With harmonic transition-state theory on r²SCAN+rVV10//rev-vdW-DF2, we obtain for the reaction CH2C(O)O* + O* → CHC(O)O* + OH* on Ru(10-11) (remark: the same calculation in rev-vdW-DF2 missed its lab check on barriers) a log10 of the forward rate constant in s⁻¹ at 200 °C, per site at unit coverages of -4.0, a log10 of the forward rate constant in s⁻¹ at 300 °C, per site at unit coverages of -0.9, a log10 of the forward rate constant in s⁻¹ at 400 °C, per site at unit coverages of 1.2 and a log10 of the reverse reaction rate per site in s⁻¹ at unit coverages and 300 °C of 4.6.
Calculations on an Al atom (in AlCl3HHfO2; bonded to 2 O, and to 2 O of the surface) of the adsorbed product of the step Al-O-H* + HfCl4 → Al-O-HfCl3* + HCl (earlier: AlMe3 monomer binds at O-H and loses Me as CH4, then H2O replaces the grafted group's Me with OH, releasing CH4 (twice)) on α-cristobalite SiO2(101) with 4.9 single silanols per nm² (coverage 0.61 per nm²) with r²SCAN+rVV10 (remark: the product may have lower forms) yield a shortest Al-O bond distance of 1.72 Å, a d_max(Al–O) of 1.73 Å, a minimum Al–O bond distance to the substrate of 1.71 Å, a d_max(Al–O_surf) of 1.93 Å and a height relative to the topmost heavy atom of the surface before adsorption of 0.8 Å.
Calculations on a Zn atom (neighbours O at 1.88, 1.93 and 1.99 Å; H at 1.61 Å; nearest metal In at 2.94 Å; 1.61 Å from the defect) at interstitial H (charge 0; as H on metal; nearest metals Zn at 1.6 Å, Zn at 1.7 Å, Zn at 1.9 Å, Zn at 3.2 Å and Zn at 3.2 Å) in amorphous In-Ga-Zn-O (In:Ga:Zn = 2:1:3) with HSE06 on r²SCAN geometries (remark: a learned potential made the glass; the structure isn't a minimum in HSE06; the isotropic part lacks core polarization; this form is never the stable one in HSE06) yield a ⁶⁷Zn isotropic hf coupling of 24.2 MHz, a smallest-magnitude ⁶⁷Zn A-tensor principal component of 12.1 MHz, a principal ⁶⁷Zn hyperfine coupling constant of intermediate magnitude of 15.4 MHz and a largest-magnitude ⁶⁷Zn A-tensor principal component of 45.3 MHz.
With DFT (r2SCAN), we obtain for an O atom (bonded to 2 Ga and 1 Zn; 2.62 Å from the defect) at interstitial H (charge -1; as a hydroxyl; nearest metals Zn at 2.5 Å, Zn at 2.6 Å, Ga at 2.9 Å, In at 3.4 Å and Ga at 3.5 Å) in amorphous In-Ga-Zn-O (In:Ga:Zn = 1:1:2) (remark: such values missed their lab check; a learned potential made the glass; metals trap two of the electrons, and in HSE06 such forms are almost never as stable as charge +1) a C_Q(¹⁷O) of -4.28 MHz and a quadrupole asymmetry parameter η of 0.52.
With harmonic transition-state theory on optB88-vdW//rev-vdW-DF2, we obtain for the reaction Al(CH3)3Cl* → Al(CH3)2Cl* + CH3* on Rh(211) (remark: the same calculation in rev-vdW-DF2 missed its lab check on barriers) a log10 of the reverse reaction rate per site in s⁻¹ at unit coverages and 300 °C of -1.2.
Calculations on Al(CH2CHCH2)(CH3)2* → Al(CH3)2* + CH2CHCH2* on Al/Ni-terminated NiAl(110) with RPBE//rev-vdW-DF2 (remark: this method puts whole depositions too far uphill) yield a reaction energy relative to isolated adsorbed species, without coadsorbate interactions of -0.31 eV.
Calculations on a surface W atom (bonded to 10 W, and to Hf of the adsorbate; 0.2 Å below the adsorbate-free surface's top heavy atom) beside intact adsorbed HfBr4 on bare W(110) surface (adsorption density 0.88 nm⁻²) with RPBE ΔSCF on r²SCAN+rVV10 geometries (remark: its lab check passed, but had no case like this; at best metastable, as a reacted form is lower) yield an E_B(W 4f7/2) (E_F = 0, calibrated to one experimental line) of 30.60 eV and a W 4f7/2 binding energy shift relative to the substrate peak of -0.79 eV.
With hybrid DFT (HSE06), we obtain for Cu on Ga's site in β-Ga2O3 [C2/m] (charge -1, spin 1/2, on the Ga site with 6 O at a mean 2.00 Å, about C1 symmetry, nucleus: O with 2 Ga at 1.80 to 1.89 Å and 1 Cu at 2.05 Å, 2.05 Å from the atom with the most spin) (remark: the sign means little, as η is near 1) a ¹⁷O C_Q of -4.54 MHz and a η of 0.94.
With r²SCAN-D4//ωB97X-D3(BJ), we obtain for the gas-phase dissociative electron attachment e⁻ + SnMe(OMe)2 → SnMe(OMe) + OCH3⁻ (remark: not checked against measurements) an E_th (thermochemical, 0 K) of 0.43 eV.
Calculations on a substitutional Ti impurity at the Hf site in HfZrO4 [Pc] (polar orthorhombic phase, Hf and Zr in alternate (001) planes, charge +2, spin 1, about C1 symmetry, nucleus: Ti with 7 O at 1.90 to 2.21 Å, part of the defect, 2.21 Å from the atom with the most spin) with PBEsol on HSE06 geometries (remark: transition-metal guests' couplings missed their lab check; a lower, rearranged state exists; the orbital term is left out, and may be large) yield an anisotropic HFCC b(⁴⁷Ti) in A∥ = A_iso + 2b of 0.02 MHz.
Calculations on wurtzite AlN with Si on 18.8% of the cation sites and compensating vacancies on 6.25% of the cation sites (stress-free, one quasi-random Al36Si9N48 cell) with DFT (r2SCAN) (remark: not checked against measurements) yield a unit-cell dimension a of 3.079 Å and a lattice constant c of 4.948 Å.
Calculations on an N vacancy near the interface of Si3N4 on the polar faces of Al0.25Ga0.75N (4.0 Å into the amorphous Si3N4 from interface 2, the N face, (000-1), of Al0.25Ga0.75N against Si3N4, at a site bonded to 3 Si) with HISS (remark: one site in one model; a metastable level in HSE06; the same calculation in HSE06 missed its lab check) yield a +2/+1 trap level above the Al0.25Ga0.75N valence band edge of 1.96 eV and a +1/0 trap level above the Al0.25Ga0.75N valence band edge of 4.30 eV.
Calculations on a Zn atom (neighbours O at 1.92, 2.10 and 2.11 Å; H at 1.58 Å; nearest metal Ga at 2.94 Å; 1.58 Å from the defect) at an O vacancy holding one H (charge -1; as H on metal; the missing O was bonded to 1 Ga and 3 Zn; nearest metals Zn at 2.0 Å, Ga at 2.0 Å, In at 2.1 Å, Zn at 2.8 Å and Ga at 2.9 Å) in melt-quenched amorphous InGaZnO4 (quench rate 3 K/ps) with LAK on r²SCAN geometries (remark: such values missed their lab check; a learned potential made the glass; metals trap two of the electrons, and in HSE06 such forms are almost never as stable as charge +1) yield a ⁶⁷Zn NMR quadrupolar coupling parameter C_Q of -38.3 MHz and a quadrupole asymmetry parameter η of 0.88.
Calculations on the etch step (*Si)2(*SiH)Si(OH) + HCl(g) → (*Si)(*SiH)SiCl(OH) + *SiH (HCl breaking the Si-Si back bond) on Si(100)-(2×1), with one OH and one H on each dimer, and every OH on the same side of the row (1.18 nm² cell) with RPBE//r²SCAN+rVV10 (remark: not checked against measurements) yield a binding energy of the reactant on the surface before reaction (negative if bound) of -0.07 eV, a reaction energy relative to the separated reactants of 0.16 eV and a ΔE (separated reactants → product, best site) of 0.07 eV.
Calculations on an N atom (bonded to O and N, and to Si and Ti of the surface) of intact adsorbed N2O on clean C54-TiSi2(001) (adsorption density 0.64 nm⁻²) with r²SCAN on r²SCAN+rVV10 geometries (remark: the thin slab distorts; the surface is metastable, as it has a lower form; at best metastable, as a reacted form is lower) yield a Bader atomic charge q(N) in the electronic ground state of -0.63 e, a Bader charge of N with the core hole (hole charge included) of -0.68 e and a Bader electrons gained by the adsorbate upon core-hole creation (overestimates the charge transfer) of 0.69.
Calculations on the gas-phase dissociation PCl2(NHtBu)⁺ → PCl(NHtBu)⁺ + Cl with ωB97M-V//ωB97X-D3(BJ) (remark: not checked against measurements; the ion is at best metastable) yield an E_diss at 0 K of 1.41 eV.